Crystal & Space group & Case & Functional & Remark & Result \\
\hline
ordered LaP$_{0.5}$As$_{0.5}$(11$\bar{2}$0) surface & R$\bar{3}$m, No. 166 & 8.5 Å thick layer & HSEsol & doubtful: this k-mesh is coarse for a metal & electron affinity 3.14 eV \\
CsClF$_{2}$ & C2/m, No. 12 & neutral missing F atom, calculated in a cell of 32 atoms & HSE06 & doubtful & computed widest gap near the Fermi level 3.341 eV \\